amorphous InGaZnO4 of low density (5.24 g/cm³), O atom (neighbours Ga at 1.94 Å (which has 3 O), Zn at 1.95 Å (4 O), In at 2.04 Å (5 O); 2.61 Å from the defect) at an O vacancy holding one H (charge -1; as H on metal; the missing O was bonded to 2 Ga and 1 Zn; nearest metals Ga at 1.4 Å, Ga at 1.4 Å, Zn at 1.9 Å, Ga at 3.8 Å and In at 3.8 Å) by LAK ΔSCF on r2SCAN geometries (remark: not checked against measurements; a learned potential made the glass; metals trap two of the electrons, and in HSE06 such forms are almost never as stable as charge +1; without the cell's charged background, about 0.2 eV higher per unit of positive charge) → O 1s core-level binding energy shift relative to the O average in the defect-free film -0.48 eV
SiO2 layer on the (110) surface of silicon, O atom (bonded to 2 Si at 1.59 to 1.72 Å with an angle of 131°; 2.3 Å from the defect's centre; 1.2 Å into the amorphous SiO2 from the interface) at interstitial H (charge -1; 0.1 Å into the Si from the interface) in a stack by r2SCAN ΔSCF on HSE06 geometries (remark: atoms' shifts narrowly missed their lab check; one small model of the interface) → O 1s binding energy shift with respect to the same atom without the defect -1.26 eV
quartz (SiO2) in P3221, no. 154, complex formed by a S dopant on an O site and an Al dopant on a Si site, charge +1, atom: O with 1 Si at 1.73 Å, 1 S at 1.79 Å and 1 Al at 1.87 Å, 1.2 Å from the defect by HSE06 ΔSCF on r2SCAN geometries (remark: such values missed their lab check) → change in oxygen 1s binding energy from its perfect-crystal value 2.37 eV
clean TiN(100), O atom (bonded to H and C, and to Ti of the surface; donating an H bond to O) of intact adsorbed hexafluoroacetylacetone (enol), surface concentration Γ = 0.86 nm⁻² by RPBE ΔSCF on r2SCAN+rVV10 geometries (remark: not checked against measurements; at best metastable, as a reacted form is lower) → core-level O 1s binding-energy shift (relative to O bonded to H and C in gaseous Hhfac, after adding the adsorbate-free surface's work function) -4.25 eV
(-111)-oriented monoclinic HfO2 after surface hydroxylation (2.3 × 10¹⁴ terminal and 2.3 × 10¹⁴ bridging OH groups/cm²), O atom (bonded to C and Si; accepting an H bond from O) of intact adsorbed Si(nPr)(OMe)3, surface concentration Γ = 0.76 nm⁻² by r2SCAN ΔSCF on r2SCAN+rVV10 geometries (remark: not checked against measurements) → core-level O 1s binding-energy shift (relative to O bonded to C and Si in gaseous Si(nPr)(OMe)3) -0.52 eV, initial-state part of the O 1s shift (relative to O bonded to C and Si in gaseous Si(nPr)(OMe)3) 0.67 eV, final-state (screening) part of the O 1s shift (relative to O bonded to C and Si in gaseous Si(nPr)(OMe)3) -1.19 eV
a-In–Ga–Zn–O with cation ratio In:Ga:Zn = 4:1:1, O atom (neighbours Zn at 1.99 Å (which has 3 O), In at 2.15 Å (6 O), In at 2.17 Å (6 O); 2.88 Å from the defect) at interstitial H (charge -1; as H on metal; nearest metals Zn at 1.6 Å, In at 1.8 Å, In at 3.0 Å, Ga at 3.2 Å and In at 3.2 Å) by HSE06 ΔSCF on r2SCAN geometries (remark: not checked against measurements; a learned potential made the glass; usually not the lowest form at this charge; without the cell's charged background, about 0.2 eV higher per unit of positive charge) → O 1s core-level binding energy shift relative to the O average in the defect-free film -0.66 eV
bare (110)-oriented molybdenum surface, O atom (bonded to C and Si, and to Mo of the surface) of intact adsorbed SiMe3(OMe), surface concentration Γ = 0.89 nm⁻² by r2SCAN ΔSCF on r2SCAN+rVV10 geometries (remark: not checked against measurements) → core-level O 1s binding-energy shift (relative to O bonded to C and Si in gaseous SiMe3(OMe), after adding the adsorbate-free surface's work function) 0.12 eV, initial-state part of the O 1s shift (relative to O bonded to C and Si in gaseous SiMe3(OMe), after adding the adsorbate-free surface's work function) 2.68 eV, final-state (screening) part of the O 1s shift (relative to O bonded to C and Si in gaseous SiMe3(OMe), after adding the adsorbate-free surface's work function) -2.56 eV
am-In2O3, O atom (neighbours In at 2.15 Å (which has 5 O), In at 2.15 Å (5 O), In at 2.18 Å (5 O), In at 2.41 Å (5 O)), melt-quench model no. 2, without defects by r2SCAN ΔSCF (remark: not checked against measurements; a learned potential made the glass) → O 1s core-level binding energy shift relative to the O average in the defect-free film 0.04 eV
non-crystalline In-Zn oxide of metal composition In:Zn = 1:3, O atom (of a hydroxyl; neighbours Zn at 2.12 Å (which has 5 O), Zn at 2.14 Å (4 O), In at 2.25 Å (5 O); H at 0.972 Å; 0.97 Å from the defect) at an O vacancy holding two H (charge +2; as one H on metal and a hydroxyl; the missing O was bonded to 1 In and 3 Zn; nearest metals Zn at 2.0 Å, Zn at 2.3 Å, Zn at 2.4 Å, In at 2.4 Å and Zn at 3.2 Å) by HSE06 ΔSCF on r2SCAN geometries (remark: a learned potential made the glass; without the cell's charged background, about 0.2 eV higher per unit of positive charge) → O 1s core-level binding energy shift relative to the O average in the defect-free film 1.60 eV
alpha-Al2O3 in R-3c, As on Al's site, charge +2, atom: O with 1 As at 1.80 Å and 3 Al at 1.93 to 2.12 Å, 1.8 Å from the defect by HSE06 ΔSCF on r2SCAN geometries (remark: such values missed their lab check) → change in oxygen 1s binding energy from its perfect-crystal value 1.73 eV
pristine NiSi(010) in the Pnma setting with b as the smallest lattice parameter, O atom (bonded to H and C, and to Ni of the surface) of intact adsorbed CF3COOH, surface concentration Γ = 0.89 nm⁻² by r2SCAN ΔSCF on r2SCAN+rVV10 geometries (remark: not checked against measurements; the thin slab distorts; the surface is metastable, as it has a lower form; at best metastable, as a reacted form is lower) → XPS chemical shift of O 1s vs. O bonded to H and C in the free CF3COOH molecule, corrected by adding the adsorbate-free surface's work function -3.47 eV, initial-state part of the O 1s shift (relative to O bonded to H and C in gaseous CF3COOH, after adding the adsorbate-free surface's work function) -0.44 eV, final-state (screening) part of the O 1s shift (relative to O bonded to H and C in gaseous CF3COOH, after adding the adsorbate-free surface's work function) -3.03 eV
monoclinic Ga2O3, Ga vacancy, charge -3, on the Ga site with 4 O at 1.84 to 1.87 Å, atom: O with 3 Ga at 1.89 to 1.94 Å, 2.0 Å from the defect by r2SCAN ΔSCF (remark: such values missed their lab check) → oxygen 1s core-electron binding energy minus its value at the same site in the defect-free lattice -2.16 eV, O 1s core-level binding energy shift relative to the average over O sites in the perfect crystal -2.06 eV, initial-state component of the oxygen 1s XPS chemical shift, referenced to the same crystallographic site in the defect-free host -2.25 eV, screening contribution to the O 1s binding-energy shift with respect to the corresponding site in the pristine crystal 0.09 eV